1. WSTe in F-43m: r²SCAN density of states N(E) averaged over approximately E<sub>F</sub> ± 0.4 eV 0.615 states/eV per atom
2. intermetallic LiAg in P4/nmm, 4:4 superlattice: PBE density of states N(E) averaged over approximately E<sub>F</sub> ± 0.4 eV 0.349 states/eV per atom
3. CoRuAl2 in P4/mmm: PBEsol (remark: doubtful) density of states N(E) averaged over approximately E<sub>F</sub> ± 0.4 eV 0.560 states/eV per atom
4. CsCl-type RhZn: WC density of states N(E) averaged over approximately E<sub>F</sub> ± 0.4 eV 0.914 states/eV per atom
5. fcc La in Fm-3m: AM05 density of states N(E) averaged over approximately E<sub>F</sub> ± 0.4 eV 1.604 states/eV per atom
6. gold: r²SCAN density of states N(E) averaged over approximately E<sub>F</sub> ± 0.4 eV 0.288 states/eV per atom
7. copper: rSCAN density of states N(E) averaged over approximately E<sub>F</sub> ± 0.4 eV 0.310 states/eV per atom
8. ZrNbC2 in P4/mmm: PBEsol density of states N(E) averaged over approximately E<sub>F</sub> ± 0.4 eV 0.303 states/eV per atom, G<sub>H</sub> 195.9 GPa, modulus of elasticity (Hill average) 475.4 GPa, highest Γ-point phonon frequency of the simulation cell 633.5 cm^-1, Poisson's ratio ν<sub>H</sub> in the Hill approximation 0.214, longitudinal wave speed c<sub>L</sub> in a polycrystal 8.570 km/s; vs measured: Zr0.5Nb0.5C (alloy, Fm-3m): Young's modulus = 451 GPa (before irradiation)